DFT results

1. hexagonal NbS₄W (P-6m2): PBE+D3(BJ) cell volume per atom 18.0 Å^3/atom
2. rhombohedral In₂NP (R3m): MACE-MPA-0 (machine-learned potential) cell volume per atom 20.6 Å^3/atom